c-BN, S–vacancy complex (S_N–V_B), charge +1, spin 1/2, about Cs symmetry, nucleus: N with 3 B at 1.53 to 1.56 Å, 2.86 Å from the atom with the most spin by DD-PBE0 on HSE06 geometries (remark: may be spin-contaminated) => isotropic ¹⁴N hyperfine coupling a -50.3 MHz, axial ¹⁴N hyperfine coupling b (A∥ = a + 2b) -29.0 MHz, quadrupole coupling eQVzz/h of ¹⁴N 2.48 MHz, net spin on the atom (in its Voronoi cell) -0.516 electrons
2H-AlN, Ge–Mg complex (Ge_Al–Mg_Al), charge -1, spin 1/2, about C1 symmetry, nucleus: N with 3 Al at 1.87 to 1.89 Å and 1 Ge at 2.00 Å, 2.0 Å from the atom with the most spin by PBEsol on HSE06 geometries (remark: this charge is never the stable one) => isotropic ¹⁴N hyperfine coupling a 67.6 MHz, axial ¹⁴N hyperfine coupling b (A∥ = a + 2b) 4.54 MHz, quadrupole coupling eQVzz/h of ¹⁴N 1.54 MHz, net spin on the atom (in its Voronoi cell) 0.115 electrons